compound	symmetry	method	largest sphere-integrated spin magnetisation [μB]
UScK2Se4	P2/m	r2SCAN+rVV10	2.59
CoAgPO4	I-4	r2SCAN+U	2.53
Al12Co7	P-1	r²SCAN	1.11
K2Mn3Cl8	C2/m	r2SCAN+U+rVV10	4.49